Compound; Symmetry; Functional; net magnetic moment μ [μ_B/atom]
Hg2Si5O12; P-4; PBE; 0.00
LiSrP; P-6m2; r2SCANh; 0.00